DFT results

compound	system	theory	WBI between Ru and the ligand's donor S	lowest Wiberg index between ruthenium and an aqua ligand	highest Wiberg bond index (WBI) between Ru and a coordinated water molecule
aqueous [Ru(S2O3)(H2O)5]⁺	octahedral, doublet, ligand bound by 1 S; ligand, in any protonation state: thiosulfate	ωB97M-V/SMD//B3LYP-D4 with no outer waters	0.98	0.24	0.38